{"compound": "amorphous InGaZnO4", "system": "O atom (bonded to 2 In and 2 Zn; 3.53 Å from the defect) at interstitial H (charge -1; as a hydroxyl; nearest metals Ga at 2.5 Å, In at 2.7 Å, In at 2.9 Å, In at 2.9 Å and Zn at 3.0 Å)", "method": "HSE06 on r2SCAN geometries", "remark": "such values missed their lab check; a learned potential made the glass; it may ionize in a larger cell; metals trap two of the electrons, and in HSE06 such forms are almost never as stable as charge +1; includes a lasting rearrangement of the glass", "¹⁷O quadrupolar coupling constant C_Q [MHz]": 1.96}